| formula | system | method | remark | ΔV (top vacuum − bottom vacuum) [mV] | out-of-plane 2D polarisation (positive upwards) [pC/m] |
|---|---|---|---|---|---|
| multilayer WS2 with 4 layers in AbA–BcB–CbC–BcB registry | sites labeled bottom to top, uppercase for anions and lowercase for cations | HSE06-D3(BJ) on r2SCAN+rVV10 geometries | not checked against measurements | -48.6 | -0.430 |
| 5-layer stack of MoS2 in AbA BcB CbC BaB AbA stacking | sites labeled bottom to top, uppercase for anions and lowercase for cations | HSE06-D3(BJ) on r2SCAN+rVV10 geometries | not checked against measurements | -103.1 | -0.913 |